rock salt magnesium oxide, H interstitial, charge +1, atom: Mg with 1 H at 1.93 Å and 6 O at 1.97 to 2.29 Å, 1.9 Å from the defect / PBEsol ΔSCF on r2SCAN geometries (remark: such values missed their lab check, which had only other elements; the frozen core may make Mg's shifts 10 to 20% too large) / core-level Mg 2p binding-energy shift (relative to the perfect crystal): 0.65 eV